Computed values

When Sc2O3 (Ia-3) is measured, the formation enthalpy is -1908.7 kJ/mol (298 K). r2SCAN predicts that Sc2O3 (Pc) (no spin) has a formation energy of -3.79 eV/atom.

r2SCAN+U gives K2Mn7Fe4O20(OH)2 (No. 8) a shear modulus of 77 GPa and a Young's modulus of 197 GPa.

r2SCAN+rVV10 predicts that Hg3(BH4)2Te2 (No. 199) has a magnetic moment of 0.00 μB/atom.

r2SCAN gives Ti2CN (No. 166) a bulk modulus of 281 GPa.

r2SCAN+U predicts that InVO3 (No. 161) has a theoretical least direct gap of 1.08 eV.

HSE06 predicts that PdSiS3 (No. 51) has a theoretical least direct gap of 2.23 eV.

r2SCAN predicts that MgB50C2 (No. 16) has a magnetic moment of 0.00 μB/atom.

r2SCAN+rVV10 gives a lithium tetrabromogallate(110) slab (No. 14) a surface energy of 0.15 J/m2.

r2SCAN predicts that CdFe2OTe3 (No. 26) has a formation energy of -0.42 eV/atom.

r2SCAN+U predicts that Na2Li4Mg2O5 (No. 136) has a volume of 10.9 Å³/atom.

r2SCAN gives W4CrFePtCu (Pbcm) a volume of 14.6 Å³/atom.

r2SCAN gives a LiBe4P3(0001) slab (No. 166) an ionization potential of 3.01 eV.